Compound & System & Method & Remark & Mean bond length ⟨r⟩ of the stretching bonds [Å] \\
\hline
hydroxylated (101) face of α-cristobalite SiO₂ with 4.9 OH nm⁻² present as single silanols & band of the Si-O stretch of OH bonded to Ga and Si (mixed with the motion of the slab's own bonds; one mode per cell) at the reacting site after the step O-H* + GaMe3 → O-GaMe2* + CH4, 1.6 nm² surface cell & rev-vdW-DF2 & the product may have lower forms & 1.674 \\
otherwise H-terminated Si(001)-2×1 & band of the C-H stretch of CH bonded to C and Si (2 modes per cell) at the reacting site after the step C2H2(g) → C2H2* (at the two atoms of one dimer (bare Si and bare Si)), 2.4 nm² surface cell & rev-vdW-DF2 & the product may have lower forms & 1.099 \\